Computed values

CuAgZnSiS₄ (No. 7) | HSE | Cu–neighbour distance averaged over the 4 closest atoms: 2.339 Å | Ag–neighbour distance averaged over the 4 closest atoms: 2.539 Å
Cu₂Al₂STe₃ (No. 5) | r²SCAN | Cu–neighbour distance averaged over the 4 closest atoms: 2.522 Å
Cu3AgZn2Si2S8 (C2) | HSE | Cu–neighbour distance averaged over the 4 closest atoms: 2.357 Å | Ag–neighbour distance averaged over the 4 closest atoms: 2.490 Å
CuAg₃Cd₂Si₂Te₈ (No. 5) | HSE | Cu–neighbour distance averaged over the 4 closest atoms: 2.619 Å | Ag–neighbour distance averaged over the 4 closest atoms: 2.774 Å